Computed values

At the r2SCAN meta-GGA level, the 14 O atoms (those within 4 Å of the defect) at an O vacancy (charge 0; the missing O was bonded to 1 In, 1 Ga and 2 Zn; nearest metals Zn at 1.4 Å, Zn at 1.7 Å, In at 2.3 Å, Ga at 2.7 Å and Ga at 3.1 Å) in amorphous InGaZnO4 (cooled at 3 K/ps) (remark: not checked against measurements; a learned potential made the glass; includes a lasting rearrangement of the glass) shows an average defect-induced change in the initial-state O 1s binding energy of the same atoms of 0.04 eV.